Simulation summary

When a neutral In vacancy (site 1 of 2) in Mg12PtIn3 (P4/mmm) (32-atom cell) is calculated with vdW-DF2, the near-Fermi-level density of states (DOS, window half-width ≈ 0.4 eV) is 0.427 states/eV per atom.
When Co_Ni in CeNi2Ge2 (I4/mmm, No. 139) (25% Co) is calculated with SCAN+rVV10, the near-Fermi-level density of states (DOS, window half-width ≈ 0.4 eV) is 1.126 states/eV per atom, the spin polarization near E_F is 46.40 %, the M_tot per cell is 2.831 Bohr magnetons and the maximum spin magnetic moment on a single atom is 1.414 Bohr magnetons.
When a rhenium-on-tin substitution in RhSn<sub>2</sub> (I4/mcm) (on 1 of 16 sublattice sites) is calculated with HSE06, the near-Fermi-level density of states (DOS, window half-width ≈ 0.4 eV) is 0.395 states/eV per atom.
When Sc3C (Immm) is calculated with r2SCAN+SOC, the near-Fermi-level density of states (DOS, window half-width ≈ 0.4 eV) is 1.010 states/eV per atom.
When Sc2ZrCo3 (P4/mmm, No. 123) is calculated with r²SCAN, the near-Fermi-level density of states (DOS, window half-width ≈ 0.4 eV) is 0.405 states/eV per atom, the spin polarization near E_F is 36.29 %, the isotropic shear modulus μ (Hill approximation) is 67.68 GPa, the Hill-averaged Young's modulus is 169.1 GPa, the single-crystal elastic constant C11 is 213.8 GPa and the single-crystal elastic constant C12 is 65.96 GPa.
We ran r2SCAN+SOC on a neutral Zr vacancy (3-fold site) in Zr3C2Sn (P63/mmc) (36-atom cell) and found that its near-Fermi-level density of states (DOS, window half-width ≈ 0.4 eV) is 0.268 states/eV per atom.
We ran r2SCAN+rVV10+SOC on Ta_Hf in HfNi6Sb (P4/mmm, No. 123) (1 in 4) and found that its near-Fermi-level density of states (DOS, window half-width ≈ 0.4 eV) is 0.559 states/eV per atom.
When Pt2ZnGa2 (P-3m1, No. 164) is calculated with r²SCAN, the near-Fermi-level density of states (DOS, window half-width ≈ 0.4 eV) is 0.291 states/eV per atom.
We ran PBEsol on Re_Ni in β-nickel monoaluminide (1 in 16) and found that its near-Fermi-level density of states (DOS, window half-width ≈ 0.4 eV) is 0.469 states/eV per atom.
We ran LDA on Bi_Sn in Zr5BSn3 (P6_3/mcm, No. 193) (1 in 12) and found that its near-Fermi-level density of states (DOS, window half-width ≈ 0.4 eV) is 0.607 states/eV per atom.
When a neutral N vacancy in Hf4ZrTiN6 (P3) (36-atom cell) is calculated with HSE06, the near-Fermi-level density of states (DOS, window half-width ≈ 0.4 eV) is 0.233 states/eV per atom.
When MgIn2Bi (P4/mmm, No. 123) is calculated with r²SCAN (remark: doubtful), the near-Fermi-level density of states (DOS, window half-width ≈ 0.4 eV) is 0.411 states/eV per atom.
When Sc2CuAl (P4/mmm) is calculated with LDA, the near-Fermi-level density of states (DOS, window half-width ≈ 0.4 eV) is 0.756 states/eV per atom.
We ran BEEF-vdW on Ti_Nb in A15 Nb3In (1 in 24) (remark: doubtful: the cells may differ in a second way, such as a distortion that only some of them made, so their differences needn't come from the stated change) and found that its near-Fermi-level density of states (DOS, window half-width ≈ 0.4 eV) is 1.265 states/eV per atom.
We ran r2SCAN+SOC on Mg substituting for Ca in SrCaInN (Cmcm) (1 in 8) and found that its near-Fermi-level density of states (DOS, window half-width ≈ 0.4 eV) is 0.270 states/eV per atom.
We ran r²SCAN on Ti2FePt2CuAl2 (P-4m2, No. 115) and found that its near-Fermi-level density of states (DOS, window half-width ≈ 0.4 eV) is 0.470 states/eV per atom, its spin polarization near E_F is 10.64 % and its maximum spin magnetic moment on a single atom is 2.102 Bohr magnetons.
We ran LDA on Na substituting for Sn in L12 Ni3Sn (Pm-3m) (1 in 8) and found that its near-Fermi-level density of states (DOS, window half-width ≈ 0.4 eV) is 1.032 states/eV per atom, its M_tot per cell is 0.003 Bohr magnetons and its maximum spin magnetic moment on a single atom is 0.000 Bohr magnetons.
We ran PBEsol on C_N in ScHfN2 (P6_3/mmc, No. 194) (1 in 16) and found that its near-Fermi-level density of states (DOS, window half-width ≈ 0.4 eV) is 0.247 states/eV per atom.
When P_C in ScZrSnC (P-6m2, No. 187) (1 in 8) is calculated with r2SCAN+D3(BJ), the near-Fermi-level density of states (DOS, window half-width ≈ 0.4 eV) is 0.333 states/eV per atom.
When Y3Pd2Cd4 (C2/m, No. 12) is calculated with LDA, the near-Fermi-level density of states (DOS, window half-width ≈ 0.4 eV) is 0.498 states/eV per atom.
When Sn_Au in Nb3Au2 (I4/mmm, No. 139) (1 in 10) is calculated with optB88-vdW, the near-Fermi-level density of states (DOS, window half-width ≈ 0.4 eV) is 0.617 states/eV per atom.
We ran r2SCAN+rVV10+SOC on Ag_Ti in delta′-dititanium nitride (1 in 20) and found that its near-Fermi-level density of states (DOS, window half-width ≈ 0.4 eV) is 0.510 states/eV per atom.
We ran r²SCAN on neutral Pd_In in PdCu4In (F-43m, No. 216) (24-atom cell) and found that its near-Fermi-level density of states (DOS, window half-width ≈ 0.4 eV) is 0.369 states/eV per atom.
When V substituting for W in SrWGaO5 (C2/c) (1 in 4) is calculated with HSE06, the near-Fermi-level density of states (DOS, window half-width ≈ 0.4 eV) is 0.020 states/eV per atom, the M_tot per cell is 1 Bohr magnetons and the maximum spin magnetic moment on a single atom is 1.590 Bohr magnetons.
We ran PBEsol on HfNi7Mn8 (I4/mmm, No. 139) (close pair) and found that its near-Fermi-level density of states (DOS, window half-width ≈ 0.4 eV) is 0.867 states/eV per atom, its spin polarization near E_F is -37.62 %, its M_tot per cell is 61.39 Bohr magnetons, its maximum spin magnetic moment on a single atom is 3.347 Bohr magnetons and its pair interaction energy (negative = attractive) is -0.015 eV.
We ran HSE06 on Cu substituting for Pt in WRhPtNi (I-4m2) (1 in 8) and found that its near-Fermi-level density of states (DOS, window half-width ≈ 0.4 eV) is 0.409 states/eV per atom.
We ran HSE06 on Hf_Sr (12-fold site) in Sr6ZnIn (C2/m, No. 12) (1 in 24) and found that its near-Fermi-level density of states (DOS, window half-width ≈ 0.4 eV) is 0.804 states/eV per atom.
When Ba2ScPd4Sb3 (P-4m2) is calculated with vdW-DF3-opt1, the near-Fermi-level density of states (DOS, window half-width ≈ 0.4 eV) is 0.577 states/eV per atom.
When neutral V_Te (next to 4 Bi and 2 In) in InBi3Te4 (I4/mmm, No. 139) (40-atom cell) is calculated with HSE06 (remark: doubtful), the near-Fermi-level density of states (DOS, window half-width ≈ 0.4 eV) is 0.348 states/eV per atom.
When Ti_Nb in NbAu2 (P6/mmm, No. 191) (1 in 9) is calculated with SG4, the near-Fermi-level density of states (DOS, window half-width ≈ 0.4 eV) is 0.349 states/eV per atom.
We ran HSE06 on Zr_Ti (site 2 of 2) in Ti3NbGe8 (C222, No. 21) (1 in 6) and found that its near-Fermi-level density of states (DOS, window half-width ≈ 0.4 eV) is 0.246 states/eV per atom.
We ran r²SCAN on neutral Au_Ga (site 1 of 2) in Sc4AuGa3 (P4/mmm, No. 123) (32-atom cell) and found that its near-Fermi-level density of states (DOS, window half-width ≈ 0.4 eV) is 0.600 states/eV per atom.